non-crystalline InGaZnO4 formed by cooling at 3 kelvin per picosecond, O atom (neighbours Ga at 2.02 Å (which has 5 O), In at 2.12 Å (5 O), In at 2.18 Å (6 O), Zn at 2.20 Å (5 O)), quenched, defect-free, sample ID 3, 1 eV broadening applied, energy calibrant: measured ZnO peak / r2SCAN with a full core hole (remark: not checked against measurements; a learned potential made the glass) / O K-edge absorption cross section at the 1st of 3 peaks 0.99 Mb / O K-edge absorption cross section at the 2nd of 3 peaks 0.83 Mb / O K-edge absorption cross section at the 3rd of 3 peaks 0.88 Mb
Ga2O3 (amorphous), O atom (neighbours Ga at 1.77 Å (which has 4 O), Ga at 1.94 Å (3 O), Ga at 1.95 Å (6 O); 3.23 Å from the defect) at an O vacancy (charge 0; the missing O was bonded to 3 Ga; nearest metals Ga at 1.7 Å, Ga at 1.9 Å, Ga at 3.1 Å, Ga at 3.2 Å and Ga at 3.7 Å), 1 eV smearing, energy calibration from the experimental ZnO peak position / r2SCAN with half a core hole (remark: not checked against measurements; a learned potential made the glass; includes a lasting rearrangement of the glass) / O K-edge absorption cross section at the 1st of 3 peaks 0.75 Mb / O K-edge absorption cross section at the 2nd of 3 peaks 1.27 Mb / O K-edge absorption cross section at the 3rd of 3 peaks 0.51 Mb
amorphous indium gallium zinc oxide with an atomic ratio of In:Ga:Zn = 2:1:1, O atom (neighbours Ga at 1.82 Å (which has 4 O), In at 2.11 Å (5 O), In at 2.23 Å (6 O)), quenched, defect-free, sample ID 1, 1 eV broadening applied, energy calibrant: measured ZnO peak / r2SCAN with a full core hole (remark: not checked against measurements; a learned potential made the glass) / O K-edge absorption cross section at the 1st of 2 peaks 1.00 Mb / O K-edge absorption cross section at the 2nd of 2 peaks 0.85 Mb
amorphous indium gallium zinc oxide with an atomic ratio of In:Ga:Zn = 1:3:6, O atom (neighbours Ga at 1.79 Å (which has 4 O), Ga at 1.82 Å (4 O), Zn at 2.34 Å (5 O)), quenched, defect-free, sample ID 2, 1 eV broadening applied, energy calibrant: measured ZnO peak / r2SCAN with a full core hole (remark: not checked against measurements; a learned potential made the glass) / O K-edge absorption cross section at the 1st of 3 peaks 0.96 Mb / O K-edge absorption cross section at the 2nd of 3 peaks 0.63 Mb / O K-edge absorption cross section at the 3rd of 3 peaks 0.46 Mb
amorphous indium gallium zinc oxide with an atomic ratio of In:Ga:Zn = 5:1:3, O atom (neighbours Ga at 1.83 Å (which has 4 O), Zn at 1.96 Å (4 O), In at 2.19 Å (6 O), In at 2.40 Å (6 O)), quenched, defect-free, sample ID 1, 1 eV broadening applied, energy calibrant: measured ZnO peak / LAK with a full core hole on r2SCAN geometries (remark: not checked against measurements; a learned potential made the glass) / O K-edge absorption cross section at the 1st of 4 peaks 1.11 Mb / O K-edge absorption cross section at the 2nd of 4 peaks 0.83 Mb / O K-edge absorption cross section at the 3rd of 4 peaks 0.64 Mb / O K-edge XAS peak cross-section (peak 4 of 4) 0.39 Mb
amorphous In-Ga-Zn oxide (In:Ga:Zn = 3:1:2), O atom (of a hydroxyl; neighbours Zn at 2.01 Å (which has 6 O), In at 2.18 Å (5 O), In at 2.36 Å (6 O); H at 0.967 Å; 0.97 Å from the defect) at interstitial H (charge +1; as a hydroxyl; nearest metals Zn at 2.4 Å, In at 2.5 Å, Ga at 2.6 Å, Ga at 2.9 Å and In at 2.9 Å), 1 eV broadening, energy scale calibrated to ZnO's measured peak / r2SCAN with a full core hole (remark: not checked against measurements; a learned potential made the glass; includes a lasting rearrangement of the glass) / O K-edge absorption cross section at the 1st of 2 peaks 1.13 Mb / O K-edge absorption cross section at the 2nd of 2 peaks 0.93 Mb
In2O3 (amorphous), O atom (neighbours In at 2.07 Å (which has 5 O), In at 2.08 Å (6 O), In at 2.10 Å (5 O); 2.94 Å from the defect) at an O vacancy (charge +2; the missing O was bonded to 3 In; nearest metals In at 2.4 Å, In at 2.6 Å, In at 2.8 Å, In at 3.8 Å and In at 3.9 Å), 1 eV smearing, energy calibration from the experimental ZnO peak position / r2SCAN with a full core hole (remark: not checked against measurements; a learned potential made the glass) / O K-edge absorption cross section at the 1st of 3 peaks 0.86 Mb / O K-edge absorption cross section at the 2nd of 3 peaks 0.67 Mb / O K-edge absorption cross section at the 3rd of 3 peaks 0.64 Mb
amorphous In-Ga-Zn oxide (In:Ga:Zn = 4:2:3), O atom (neighbours Ga at 1.82 Å (which has 4 O), Zn at 2.01 Å (5 O), In at 2.03 Å (5 O)), defect-free, quenched sample 4, 1 eV broadening, energy scale calibrated to ZnO's measured peak / LAK with a full core hole on r2SCAN geometries (remark: not checked against measurements; a learned potential made the glass) / O K-edge absorption cross section at the 1st of 2 peaks 1.04 Mb / O K-edge absorption cross section at the 2nd of 2 peaks 0.49 Mb